First-principles data

crystal	space group	case	theory	remark	result
TiNbMo2Al12	#139	neutral Nb_Al defect (next to 8 Al, 2 Mo, 1 Nb and 1 Ti), 32-atom cell	DFT (r2SCAN)	-	average DOS within approximately ±0.4 eV of the Fermi level 0.355 states/eV per atom
Rh6SnSb	#225	-	vdW-DF2	-	average DOS within approximately ±0.4 eV of the Fermi level 0.959 states/eV per atom
Pd2Au5Hg2	#12	-	DFT-PBEsol	-	average DOS within approximately ±0.4 eV of the Fermi level 0.335 states/eV per atom
MgZr2N	#160	neutral O_i defect, 28-atom cell	DFT (r2SCAN)	-	average DOS within approximately ±0.4 eV of the Fermi level 0.531 states/eV per atom
Zr3Nb2MoN6	#187	vanadium-for-Nb substitution, 1 in 8	r2SCAN+SOC	-	average DOS within approximately ±0.4 eV of the Fermi level 0.442 states/eV per atom
Sc4Ag2CuAl	#166	-	DFT-PBEsol	-	average DOS within approximately ±0.4 eV of the Fermi level 0.892 states/eV per atom
Mn6AlGa	#123	-	SOGGA	-	average DOS within approximately ±0.4 eV of the Fermi level 1.356 states/eV per atom; electron spin polarization in an energy window around E_F 16.79 %; maximum local spin moment 1.033 Bohr magnetons; magnetocrystalline anisotropy energy (positive for an easy axis) -0.068 meV/atom; magnetocrystalline anisotropy energy per unit volume (positive values favor an easy axis) -0.962 MJ/m³; orbital magnetic moment of the most magnetic element 0.005 Bohr magnetons
Ag6Sn5	#15	neutral Va_Sn defect (site 3 of 3), 44-atom cell	DFT-PBEsol	-	average DOS within approximately ±0.4 eV of the Fermi level 0.364 states/eV per atom
Ta2W5Mo	#55	-	r2SCAN+SOC	-	average DOS within approximately ±0.4 eV of the Fermi level 0.387 states/eV per atom
Ir2Si	#62	-	OFR2	-	average DOS within approximately ±0.4 eV of the Fermi level 0.488 states/eV per atom
MnNi6Sb	#187	Ag_Ni defect (site 2 of 2), 1 in 18	hybrid DFT (HSE06)	not the ground state	average DOS within approximately ±0.4 eV of the Fermi level 0.299 states/eV per atom; electron spin polarization in an energy window around E_F -21.06 %; cell spin magnetic moment 22.16 Bohr magnetons; maximum local spin moment 4.095 Bohr magnetons
CaLa2Bi9	#123	neutral Va_La defect, 24-atom cell	hybrid DFT (HSE06)	-	average DOS within approximately ±0.4 eV of the Fermi level 0.520 states/eV per atom